First-principles data

[r2SCAN+rVV10] F₁₃KSb₄ [I4/m, No. 87]: theoretical density = 4.70 g/cm^3, energy relative to competing phases = 63 meV/atom, cohesive energy of the solid = 3.87 eV/atom; vs expt.: F13KSb4 (I-4): density = 4.32 g/cm³ (measured density)
[r2SCAN] rutile TaO2 [P42/mnm]: theoretical density = 10.07 g/cm^3, energy relative to competing phases = 84 meV/atom, cohesive energy of the solid = 7.35 eV/atom, density of states at the Fermi level = 0.37 per eV per atom; vs expt.: density = 10 g/cm³ (tetragonal, 298 K)
[r2SCAN] Cs₂O₁₀Sc₂Sn₃ [C2/m, No. 12]: theoretical density = 5.77 g/cm^3, energy relative to competing phases = -19 meV/atom, cohesive energy of the solid = 5.23 eV/atom
[r2SCAN+U] O₃SbY [R3̄, No. 148]: theoretical density = 4.52 g/cm^3, energy relative to competing phases = 144 meV/atom
[r2SCAN] Al₄NpPt₁₅ [P4/m, No. 83]: theoretical density = 17.67 g/cm^3, energy relative to competing phases = 34 meV/atom, cohesive energy of the solid = 5.93 eV/atom, density of states at the Fermi level = 0.60 per eV per atom
[r2SCAN+U+rVV10] BrFeKLaO₃ [P4/nmm, No. 129]: theoretical density = 4.80 g/cm^3, energy relative to competing phases = 231 meV/atom
[r2SCAN] Ge₂Ni₂Sc [I4/mmm, No. 139]: theoretical density = 6.87 g/cm^3, energy relative to competing phases = 35 meV/atom, cohesive energy of the solid = 4.81 eV/atom, density of states at the Fermi level = 0.72 per eV per atom
[r2SCAN] B₄CaIr₄Sc [F222, No. 22]: theoretical density = 10.43 g/cm^3, cohesive energy of the solid = 6.66 eV/atom, density of states at the Fermi level = 0.37 per eV per atom
[r2SCAN] Au₃H₄P₃ [C2/c, No. 15]: theoretical density = 6.52 g/cm^3, energy relative to competing phases = -6 meV/atom, cohesive energy of the solid = 3.08 eV/atom
[r2SCAN] FeMoSi [Pnma, No. 62]: theoretical density = 7.63 g/cm^3, cohesive energy of the solid = 5.29 eV/atom, density of states at the Fermi level = 0.516 per eV per atom
[r2SCAN] CsCuO₂ [Cmcm, No. 63]: theoretical density = 4.32 g/cm^3, energy relative to competing phases = -80 meV/atom, cohesive energy of the solid = 3.71 eV/atom
[r2SCAN] B₃C₃Lu₂ [Pmc2₁, No. 26], treated as non-magnetic: theoretical density = 8.85 g/cm^3, cohesive energy of the solid = 6.72 eV/atom, density of states at the Fermi level = 0.16 per eV per atom
[r2SCAN+rVV10] Na₂Si₃O₇·H₂O [P2₁/c, No. 14]: theoretical density = 2.40 g/cm^3, energy relative to competing phases = 8 meV/atom, cohesive energy of the solid = 5.42 eV/atom
[r2SCAN] C₄Li₉N₁₁ [I4̄, No. 82]: theoretical density = 1.48 g/cm^3, energy relative to competing phases = 39 meV/atom, cohesive energy of the solid = 4.69 eV/atom
[r2SCAN+rVV10] O₃SnW [P1̄, No. 2]: theoretical density = 7.59 g/cm^3, cohesive energy of the solid = 5.88 eV/atom
[r2SCAN] KNi2P2 [C2/m]: theoretical density = 3.84 g/cm^3, energy relative to competing phases = -48 meV/atom, cohesive energy of the solid = 3.98 eV/atom, density of states at the Fermi level = 0.28 per eV per atom
[r2SCAN] ScVPd2Sn2 [I-42d]: theoretical density = 7.60 g/cm^3, cohesive energy of the solid = 4.44 eV/atom
[r2SCAN+rVV10] K₂Pt₃Se₄ [Fmmm, No. 69]: theoretical density = 7.13 g/cm^3, energy relative to competing phases = 40 meV/atom, cohesive energy of the solid = 4.18 eV/atom
[PBE] H₃NO₆Sr₂ [P6̄2m, No. 189]: theoretical density = 3.43 g/cm^3, energy relative to competing phases = -5 meV/atom, cohesive energy of the solid = 4.41 eV/atom
[r2SCAN] Ge₂Na [I4₁/amd, No. 141]: theoretical density = 3.88 g/cm^3, cohesive energy of the solid = 2.92 eV/atom, density of states at the Fermi level = 0.333 per eV per atom
[r2SCAN] magnesium perchlorate [I4̄m2, No. 119]: theoretical density = 2.87 g/cm^3, energy relative to competing phases = 170 meV/atom, cohesive energy of the solid = 2.90 eV/atom; vs expt.: Mg(ClO4)2 (P21/c): density = 2.6 g/cm³ (given as specific gravity)
[r2SCAN] CdF₄Li₂ [P2₁/c, No. 14]: theoretical density = 3.74 g/cm^3, energy relative to competing phases = 76 meV/atom, cohesive energy of the solid = 3.91 eV/atom
[r2SCAN] Ba₃Ir₄Mg₄ [I4̄3m, No. 217]: theoretical density = 7.75 g/cm^3, cohesive energy of the solid = 4.01 eV/atom, density of states at the Fermi level = 0.06 per eV per atom
[r2SCAN] Mg₃NSb [P6₃/mmc, No. 194]: theoretical density = 4.06 g/cm^3, energy relative to competing phases = 41 meV/atom, cohesive energy of the solid = 3.21 eV/atom
[r2SCAN+U] SrCa3Mn2O8 [P4mm]: theoretical density = 4.46 g/cm^3, energy relative to competing phases = 13 meV/atom
[PBE] Cs₃I₅Pb [I4/mcm, No. 140], treated as non-magnetic: theoretical density = 4.11 g/cm^3, cohesive energy of the solid = 2.52 eV/atom
[optB86b-vdW] F₂P₄Sn [Pm, No. 6]: theoretical density = 3.51 g/cm^3, energy relative to competing phases = 78 meV/atom
[PBE] SmCoO3 [Pnma]: theoretical density = 7.85 g/cm^3, energy relative to competing phases = 10 meV/atom; vs expt.: density = 8.04 g/cm³ (perovskite, from unit-cell volume)
[r2SCAN] B₄O₁₁P₂ [C2, No. 5]: theoretical density = 1.84 g/cm^3, energy relative to competing phases = 38 meV/atom, cohesive energy of the solid = 6.15 eV/atom
[r2SCAN] As₂AuSm [Pnma, No. 62]: theoretical density = 9.65 g/cm^3, energy relative to competing phases = 55 meV/atom, density of states at the Fermi level = 0.11 per eV per atom
[r2SCAN] cesium hexafluorozirconate [P3̄m1, No. 164]: theoretical density = 4.43 g/cm^3, energy relative to competing phases = -36 meV/atom, cohesive energy of the solid = 5.06 eV/atom
[r2SCAN+U] NaFeF4 [I41/a]: theoretical density = 3.48 g/cm^3; vs expt.: NaFeF4 (NaNbO2F2 type, P21/c): density = 3.28 g/cm³ (single crystal, measured density)